First-principles data

DFT-r2SCAN predicts that a N–Si defect pair (N_O–Si_In) in bixbyite In2O3 (charge +4, C1 symmetry, local vibrational mode: the 5th highest of 6 found about its light atoms) (remark: its lab check passed, but had no case like this; the defect has a further local mode, which wasn't calculated) has a harmonic wavenumber of 738 cm-1, a harmonic wavenumber (³⁰Si in place of ²⁸Si at the defect's Si) of 737 cm-1, a harmonic wavenumber (¹⁵N in place of ¹⁴N at the defect's N) of 726 cm-1 and a harmonic wavenumber (¹⁸O in place of ¹⁶O at an O 1.44 Å from the defect's N) of 724 cm-1. DFT-r2SCAN gives In in solid solution in CNb (Fm-3m) (Δμi ≤ 0 and vacancy E_f ≥ 0 as the only bounds on the rich limits, no limits from other compounds) (remark: this method missed its lab check; this route is in doubt) an equilibrium activation energy of diffusion by Nb vacancies, from its most stable site (Nb-rich) of 7.16 eV, an equilibrium activation energy of diffusion by C vacancies, from its most stable site (Nb-rich) of 6.21 eV, an equilibrium activation energy of diffusion by Nb vacancies, from its most stable site (C-rich) of 7.10 eV and an equilibrium activation energy of diffusion by C vacancies, from its most stable site (C-rich) of 6.40 eV. optB88-vdW on rev-vdW-DF2 geometries predicts that an ordered monolayer of the phosphonic acid C18H39O3P (R-PO(OH)2 → RPO3* + H2, R = octadecyl) on clean Co(0001) (molecules packed at 3.17 per nm², 1 to a cell) (remark: not checked against measurements) has a reaction energy per molecule (from the uncoated surface and the gas, negative if favourable) of -3.37 eV. r2SCAN+rVV10 predicts that the reaction Fe* + NH3(g) → Fe(NH3)* at a top Fe atom (originally bonded to 5 Cl) on FeCl2(10-14) (1.50 nm² cell) (remark: not checked against measurements) has a reaction energy of the ligand's uptake of -1.09 eV. rev-vdW-DF2 predicts that BH2OC(CH3)(CHC(CH3)(O))* → acac* + BH2* on Rh(100) (acac: acetylacetonate) (remark: this method missed its lab check; a lower, chelated state may have been missed; further bonds break past the saddle) has an activation barrier from the adsorbed reactant of 0.80 eV. RPBE//r2SCAN+rVV10 gives the reaction 1/2 S2(g) → S(surface) on S-covered Mo(211) at a coverage of 2.1 S atoms/nm², starting from the clean surface (cell area 0.97 nm²) (remark: r2SCAN+rVV10 missed its lab check; r2SCAN+rVV10's magnetism here may be an artefact) a mean reaction energy (from zero up to this coverage) of -3.07 eV and a mean reaction energy (from 1.0 per nm² up to this coverage) of -3.13 eV. r2SCAN+rVV10 gives the band of the W-Cl stretch of Cl bonded to W (one mode per cell) at the reacting site after the step WCl5 → WCl4* + Cl* on clean Ir(111) (simulation cell of 1.0 nm²) (remark: such values missed their lab check in r2SCAN+rVV10; the product may have lower forms) a harmonic wavenumber of 371 cm-1. TASK predicts that oxygen vacancy (V_O) close to the interface between amorphous ZrO2 and amorphous Al2O3 (interface 1, depth 5.2 Å into a-Al2O3, 3 aluminum neighbors) (remark: one site in one model; a metastable level in HSE06; a nearby site is lower; a lower state of another sort isn't counted; a lower structure may be missing; the same calculation in HSE06 missed its lab check) has a transition level above valence band of amorphous ZrO2 (+2/+1) of 2.35 eV. r2SCAN molecular dynamics predicts that one impact of a neutral 25 eV Ar atom on clean Si(100)-p(2×2) with buckled dimers (incident at 30° from the normal, on a line that passes 0.69 Å from Si at the top and 1.27 Å from Si 1.4 Å below the top, slab at 0 K) (remark: one trajectory, not a mean) has a greatest depth of the Ar (below the host's highest atom, negative above it) of 0.90 Å, a closest approach of the projectile to any Si atom of 1.59 Å and a greatest recoil energy of any of the slab's Si atoms of 10.71 eV. DFT-r2SCAN gives a N–Si defect pair (N_O–Si_Zn) in zincite (OZn) (charge +1, Cs symmetry, atom: the defect's Si, with 3 O and 1 N as neighbours) an on-site force constant (stiffest axis, with all other atoms held) of 41.3 eV/Å², an on-site force constant (middle axis, with all other atoms held) of 33.8 eV/Å² and an on-site force constant (softest axis, with all other atoms held) of 33.2 eV/Å². rev-vdW-DF2//r2SCAN+rVV10 predicts that the reaction O-H* + O-Ti(NEt2)3* → (O)2Ti(NEt2)2* + HNEt2 (later ligand exchange; following O-H* + Ti(NEt2)4 → O-Ti(NEt2)3* + HNEt2; the grafted Ti is bonded to one O of the surface) on hydroxylated anatase TiO2(001) with 4.7×10¹⁴ cm⁻² terminal OH groups (surface supercell of 1.28 nm²) (remark: r2SCAN+rVV10 missed its lab check on barriers; may be largely strain; the forward barrier counts from a state in which a bond has already changed) has an activation barrier (from an intermediate) of 0.23 eV, a reverse barrier (from an intermediate) of 0.36 eV and an overall barrier (largest rise from any state to a later one, desorption included) of 0.35 eV. DFT-HSE06 predicts that an Al–Ta defect pair (Al_Hf–Ta_Hf) in monoclinic HfO2 (charge -1, spin 1/2, about C1 symmetry, nucleus: Hf with 7 O at 2.03 to 2.25 Å, 3.38 Å from the atom with the most spin) has a net spin on the atom (in its Voronoi cell) of 0.006 electrons, a net s spin on the atom (in its PAW sphere) of 0.001 electrons and a net d spin on the atom (in its PAW sphere) of 0.005 electrons. RPBE on r2SCAN geometries predicts that a Ga interstitial in Si2Ti (Cmcm) (remark: not checked against measurements; it pushes an atom of Si off its site) has a solution energy (against bulk Ga) of 4.13 eV. PBEsol + non-self-consistent spin-orbit coupling on rescaled r2SCAN geometries predicts that an unsupported 1.13-nm-thick nanosheet with (10-11) faces, made of NbSi2 (P6222) (29 atomic layers, symmetric Si termination, as-cut d12 = 0.67 Å to the subsurface Si layer, T = 300 K, I ∥ [1-210]) (remark: not checked against measurements; partly reconstructed from the ideal cut) has a ballistic conductance per width of 2.32 G₀/nm, a ballistic conductance per cross-sectional area of 0.159 ×10¹⁵ S/m², a ratio to the bulk's ballistic conductance per area of 0.442 and a ratio to the bulk's conductivity (at the same constant relaxation time) of 0.221. ωB97X-D3(BJ) predicts that the transition state of the gas-phase reaction Ru(cyclo[CHCHCHCHN])(EtCp) + SiF(OSiH3)3 → Ru(cyclo[CHCHCHCHN])F + Si(OSiH3)3(cyclo[C(CH2CH3)CHCHCHCH]) (singlet path; second reactant: a molecular model of a fluoride; surface modeled: silica) has a Si-C distance (forming bond) of 2.01 Å and a Si-C Mayer bond order (forming bond) of 0.75. r2SCAN+rVV10 gives the band of the Ta-N stretch of N bonded to two C and Ta (2 modes per cell) at the reacting site after the step Ta(NMe2)5 → Ta(NMe2)4* + NMe2* on clean Ru(0001) (simulation cell of 1.0 nm²) (remark: such values missed their lab check in r2SCAN+rVV10; the product may have lower forms) a harmonic wavenumber of the band's lowest mode of 308 cm-1 and a harmonic wavenumber of the band's highest mode of 316 cm-1. HISS predicts that Mg substituting for Hf near the a-HfO2/a-InGaZn4O7 interface (0.7 Å from interface 1 into the amorphous HfO2 layer, 5 O neighbours, Fermi level at the valence-band maximum of amorphous InGaZn4O7, elemental references hcp Mg and hcp Hf) (remark: one site in one model; a hybrid's energy for a metal is a doubtful reference; not checked against measurements) has a formation energy (charge +1) of 4.36 eV, a formation energy (charge 0) of 6.05 eV and a formation energy (charge -1) of 8.53 eV. r2SCAN on r2SCAN+rVV10 geometries predicts that a C atom (bonded to H, 2 C and Pt, and to Zr of the surface) of intact adsorbed Pt(MeCp)Me3 on hydroxylated (-111) face of monoclinic-phase ZrO2 bearing 4.5 bridging OH groups per square nanometer (0.75 nm⁻² coverage) has a Bader charge of C (ground state) of -0.20 e, a Bader charge of C (with the core hole, counting its charge) of -1.29 e and an adsorbate's gain of Bader electrons with the core hole (which overstates the charge transfer) of 0.09. LAK on r2SCAN+rVV10 geometries gives 2H-MoSe2 (P63/mmc) with Sb on 6.25% of the Se sites (2.0×10²¹ cm⁻³) (bulk layered crystal, periodic array of neutral dopants, at the undoped r2SCAN+rVV10 lattice, no spin-orbit coupling) (remark: the same calculation in HSE06 missed its lab check) a theoretical change in the band gap (undoped host with as many holes in jellium) of 0.002 eV. r2SCAN with semicore states gives an In atom (bonded to 5 O at 2.02 to 2.36 Å) in amorphous In-Zn mixed oxide with a molar In-to-Zn ratio of 5:1 (undefected host, quenched structure no. 4) (remark: such values missed their lab check, which had only other elements; a learned potential made the glass; the sign means little, as η is near 1) a quadrupole coupling C_Q of ¹¹⁵In of 344 MHz. r2SCAN+rVV10//rev-vdW-DF2 gives AlH2(hfac) adsorbed on Al/Cu-terminated η2-CuAl(001) (axes b < c < a) (hfac: hexafluoroacetylacetonate) (remark: the same calculation in rev-vdW-DF2 missed its lab check on binding energies) a harmonic free energy of adsorption at 10 Pa (200 °C) of -2.18 eV, a harmonic free energy of adsorption at 10 Pa (300 °C) of -1.86 eV and a harmonic free energy of adsorption at 10 Pa (400 °C) of -1.55 eV. RPBE//rev-vdW-DF2 predicts that the reaction 1.362 W(s) + CH3OH(g) → 0.02128 W17O47(s) + WC(s) + 2 H2(g) (remark: not checked against measurements) has an electronic reaction energy of -0.60 eV, a reaction free energy with each gas at 1 bar (200 °C) of -1.29 eV, a reaction free energy with each gas at 1 bar (300 °C) of -1.35 eV and a reaction free energy with each gas at 1 bar (400 °C) of -1.41 eV. DFT-HSE06 predicts that a Hf–vacancy defect pair (Hf_Al–Va_O) in theta-Al2O3 (most stable geometry for each charge state) (remark: not checked against measurements) has a change in formation energy at a hydrostatic volume change of -1.5% (charge +1, Fermi level at the valence band top) of 139 meV, a change in formation energy at a hydrostatic volume change of +1.5% (charge +1, Fermi level at the valence band top) of -142 meV, a change in formation energy at -2% biaxial strain in the (001) plane (charge +1, Fermi level at the valence band top) of 251 meV, a change in formation energy at +2% biaxial strain in the (001) plane (charge +1, Fermi level at the valence band top) of -298 meV, a change in formation energy at -1% strain under uniaxial stress along [100] (charge +1, Fermi level at the valence band top) of 35 meV and a change in formation energy at +1% strain under uniaxial stress along [100] (charge +1, Fermi level at the valence band top) of -37 meV. LAK on r2SCAN geometries predicts that an O atom (bonded to 1 Ga and 3 Zn; 3.20 Å from the defect) at interstitial H (charge -1; as a hydroxyl; nearest metals Zn at 2.5 Å, Zn at 2.6 Å, Zn at 2.7 Å, Zn at 2.8 Å and Zn at 2.9 Å) in amorphous Ga-Zn mixed oxide with a molar Ga-to-Zn ratio of 1:5 (remark: such values missed their lab check; a learned potential made the glass; metals trap two of the electrons, and in HSE06 such forms are almost never as stable as charge +1; includes a lasting rearrangement of the glass) has a quadrupole coupling C_Q of ¹⁷O of -3.21 MHz. r2SCAN on r2SCAN+rVV10 geometries predicts that an O atom (in Cl2H2O2V; bonded to H and V; accepting an H bond from O; one of 2 alike) of the adsorbed product of the step O-VOCl2* + H2O → O-VCl2(OH)2* (earlier: VOCl3 binds at O-H and loses Cl as HCl) on (101) face of alpha-cristobalite SiO2 carrying 4.9 hydroxyls per square nanometre as single silanols (0.61 nm⁻² coverage) (remark: the product may have lower forms) has a Bader charge of O (ground state) of -1.13 e, a Bader charge of O (with the core hole, counting its charge) of -0.78 e, an adsorbate's gain of Bader electrons with the core hole (which overstates the charge transfer) of 0.20 and a range of the initial-state O 1s shifts over the like atoms (highest less lowest) of 0.28 eV. r2SCAN+rVV10 predicts that a substitutional Ti impurity at the Bi site in BiSbTe3 (P2/m) (alloy with an ordered atomic arrangement) has a distance from the Ti atom to its nearest neighbour, Te (charge +1) of 2.82 Å, a displacement of the Ti atom from the lattice site (charge +1) of 0.26 Å, a distance from the Ti atom to its nearest neighbour, Te (charge 0) of 2.84 Å and a displacement of the Ti atom from the lattice site (charge 0) of 0.22 Å. DFT-r2SCAN gives an O atom (of a hydroxyl; neighbours Ga at 1.88 Å (which has 4 O), Ga at 1.96 Å (6 O); H at 0.978 Å; 0.98 Å from the defect) at interstitial H (charge +1; as a hydroxyl; nearest metals Ga at 2.4 Å, Ga at 2.5 Å, Ga at 2.5 Å, Ga at 2.6 Å and Ga at 3.0 Å) in amorphous Ga2O3 (a-Ga2O3) (remark: such values missed their lab check; a learned potential made the glass; the sign means little, as η is near 1) a quadrupole coupling C_Q of ¹⁷O of 6.33 MHz and a field-gradient asymmetry η of 0.81. HISS gives an O vacancy with added 2 H near the interface of Al-doped HfO2/SiO2 on Si(001) (0.5 Å into the amorphous SiO2 from interface 2, the first interface of SiO2 with HfO2) (remark: one site in one model; not checked against measurements) a binding energy (positive if bound) relative to 2 free H atoms (charge 0 before and after) of 4.80 eV, a binding energy (positive if bound) relative to 2 free H atoms (Fermi level at the VBM of Si) of 4.80 eV, a binding energy (positive if bound) relative to 2 free H atoms (Fermi level at mid-gap of Si) of 4.80 eV and a binding energy (positive if bound) relative to 2 free H atoms (Fermi level at the CBM of Si) of 4.80 eV. r2SCAN+rVV10 on rescaled r2SCAN geometries predicts that C_i migration in RuTi (Pm-3m) (remark: not checked against measurements) has a migration barrier for diffusion in three dimensions (without zero-point energy) of 1.82 eV and a migration barrier for diffusion in three dimensions (with zero-point energy from r2SCAN) of 1.78 eV. DFT-r2SCAN predicts that a Ga–Si defect pair (Ga_Si–Si_C) in 4H-CSi (most stable geometry for each charge state) (remark: not checked against measurements) has a lowest principal value of the elastic dipole (positive if it expands the crystal) (charge 0) of 18.1 eV, a middle principal value of the elastic dipole (positive if it expands the crystal) (charge 0) of 29.0 eV and a highest principal value of the elastic dipole (positive if it expands the crystal) (charge 0) of 30.1 eV. DFT-r2SCAN predicts that AlCo (Pm-3m) (relaxed shear on the (110) plane in the [001] direction at a fixed hydrostatic pressure of −2 GPa, stress and strain measured from equilibrium at that pressure) (remark: run without spin, though a magnetic state lies lower at the highest stress) has a lowest phonon frequency (over a small supercell's wavevectors without the translations, negative if imaginary, at 24.5% shear strain) of 1.37 THz. DFT-r2SCAN gives Pt_i in amorphous Ru50Zr50 (largest interstitial voids as initial sites, relaxed, arithmetic mean over sites) (remark: a learned potential made the glass) a Bader charge of Pt (at the easiest hop's saddle) of -1.52 e, a Bader volume of Pt (at the easiest hop's saddle) of 23.9 Å³, a magnetic moment of Pt (at the easiest hop's saddle) of 0 μB and a distance from Pt to its nearest atom (at the easiest hop's saddle) of 2.58 Å.